Q: What does HISS give for the Cl_O defect in melt-quenched amorphous InGaZnO4 (quench rate: 3 K/ps) (E_F at the CBM, chemical potentials referenced to ½Cl2 and ½O2) (remark: a learned potential made the glass; not checked against measurements)?
A: The standard deviation of the formation energy over sites, charge state +1 is 0.64 eV.